LDA run on chalcopyrite CuInTe2 finished: lattice constant a = 6.114 Å, lattice constant c = 12.246 Å; vs experimental value: a = 6.179, c = 12.36 Å (tetragonal)
r²SCAN+D3 run on monoclinic CoPS3 (#12) (remark: D3 may have made this false) finished: calculated band gap = 0.8 eV